Simulation summary

Q: What does PBE0-D3(BJ)/SMD//B3LYP-D4 give for cleavage of the Sn–O bond by the oxygen atom of NH2OH in a Sn(OH)3-OSn(OH)3 cluster representing SnO2 in water (explicit solvation by 3 further H2O, 1 mol dm⁻³ etchant, mechanism in which the metal first coordinates the new ligand) (remark: this method missed its lab check; the change with temperature is unreliable; the metal has fewer neighbors than in many solids, so may react far more easily than its film; the metal may hold too few waters; ωB97M-V's barriers on metals are below measured ones; forms with a further bridge, which can be much lower, were left out)?
A: The log10 of the reaction rate per bond in 1/s from the Eyring equation at 80 °C with 1 M etchant is 7.7.